Simulation summary

According to r2SCAN+rVV10, benzoic acid adsorbed on methyl-functionalized amorphous SiO$_{2}$ (model of SiOCH) with 2.8 Si-CH$_{3}$/nm² and 1.4 OH/nm² (1.45 nm² periodic slab model) (remark: one patch of a glass that a learned potential made; the slab may have a lower form) has a supercell dipole moment change due to adsorption, positive when the positive end points to the vacuum of 0.15 e Å, an adsorption-energy ZPE correction of 0.05 eV and a harmonic-limit adsorption entropy at 250 °C, 1 bar of -190 J/(mol K).